Q: What does r2SCAN+U give for CuBe2CoO4 (space group P-3m1) (temperature: 300)?
A: The r²SCAN+U Boltzmann transport lattice thermal conductivity κ_lat along [001] at 300 K is 60.48 W/(m·K).

Q: What does r2SCAN+U give for cubic beryllium tungstate (BeWO4) (space group P-43m) (temperature: 300, grain: 20)?
A: The r²SCAN+U Boltzmann transport lattice thermal conductivity κ_lat along [001] at 300 K is 26.93 W/(m·K).

Task: estimate the r2SCAN+U result for 3R-silver cobalt oxide (temperature: 300).
Answer: r²SCAN+U Boltzmann transport lattice thermal conductivity κ_lat along [001] at 300 K 41.99 W/(m·K)

Q: What does r2SCAN+U give for delafossite CuCoO2 (space group R-3m) (temperature: 300)?
A: The r²SCAN+U Boltzmann transport lattice thermal conductivity κ_lat along [001] at 300 K is 106.55 W/(m·K).

Task: estimate the r2SCAN+U result for tetragonal AlO6TaTi (space group P4_2nm) (temperature: 300).
Answer: r²SCAN+U Boltzmann transport lattice thermal conductivity κ_lat along [001] at 300 K 3.68 W/(m·K)

Q: What does r2SCAN+U give for hexagonal KMo3O8Sc (space group P6_3mc) (temperature: 300)?
A: The r²SCAN+U Boltzmann transport lattice thermal conductivity κ_lat along [001] at 300 K is 0.63 W/(m·K).

Q: What does r2SCAN+U give for KCuO2 (space group Cmcm) (temperature: 300)?
A: The r²SCAN+U Boltzmann transport lattice thermal conductivity κ_lat along [001] at 300 K is 13.25 W/(m·K).